Task: estimate the transition-state theory on r2SCAN+rVV10 result for the reaction [C2H5O]* + Ru(tmm)(CO)3 → [C2H5O]Ru(tmm)(CO)2* + CO (Ru(tmm)(CO)3 = tricarbonyl(trimethylenemethane)ruthenium) at a full inhibitor layer of ethanol (bound by EtOH → C2H5O* + ½ H2; 6.7 per nm²) on bare W(110) surface (1.48 nm² slab cell, gas phase at 10 Pa) (remark: not checked against measurements; from a constrained structure, not a true saddle; with estimated vibrations).
Answer: log10 of the prefactor of the reaction from the adsorbed state in s⁻¹ (250 °C) 10.3 and log10 of the rate constant of the reaction from the adsorbed state in s⁻¹ (250 °C) -39.4

Task: estimate the transition-state theory on r2SCAN+rVV10 result for the reaction O-H* + RuCpEt(CO)2 → O-RuEt(CO)2* + CpH (RuCpEt(CO)2 = dicarbonyl(cyclopentadienyl)(ethyl)ruthenium) at a full inhibitor layer of bis(dimethylamino)dimethylsilane (bound by SiMe2(NMe2)2 + H* → SiC4H12N* + C2H7N; 2.1 per nm²), less one molecule per cell, on OH-terminated amorphous SiO2 (4.1 OH nm⁻²) (1.45 nm² slab cell, gas phase at 10 Pa) (remark: not checked against measurements; one patch of a glass that a learned potential made; the reference layer relaxed to a lower form; the slab has a lower form; with estimated vibrations).
Answer: log10 of the prefactor of the reaction from the adsorbed state in s⁻¹ (250 °C) 12.0 and log10 of the rate constant of the reaction from the adsorbed state in s⁻¹ (250 °C) -7.2

Task: estimate the transition-state theory on r2SCAN+rVV10 result for the reaction O-H* + Y(MeCp)3 → O-Y(MeCp)2* + MeCpH (Y(MeCp)3 = tris(methylcyclopentadienyl)yttrium) at a full inhibitor layer of aniline (bound by aniline + OH* → C6H6N* + H2O; 4.2 per nm²), less one molecule per cell, on amorphous HfO2 with 6.7 OH per nm² (1.19 nm² cell, gas at 10 Pa) (remark: not checked against measurements; a surface atom is drawn up, over an unknown barrier; an unconfirmed saddle; one patch of a glass that a learned potential made; with estimated vibrations).
Answer: log10 of the prefactor of the reaction from the adsorbed state in s⁻¹ (250 °C) 11.1 and log10 of the rate constant of the reaction from the adsorbed state in s⁻¹ (250 °C) -11.7

Q: What does transition-state theory on r2SCAN+rVV10 give for the reaction [C2F3O2]* + Mo(CO)6 → [C2F3O2]Mo(CO)5* + CO at a full inhibitor layer of CF3COOH (bound by CF3COOH → C2O2F3* + ½ H2; 5.6 per nm²), less one molecule per cell, on bare TiN(100) (1.78 nm² cell, gas at 10 Pa) (remark: not checked against measurements; from a constrained structure, not a true saddle; with estimated vibrations)?
A: The log10 of the prefactor of the reaction from the adsorbed state in s⁻¹ (250 °C) is 10.6 and the log10 of the rate constant of the reaction from the adsorbed state in s⁻¹ (250 °C) is -34.6.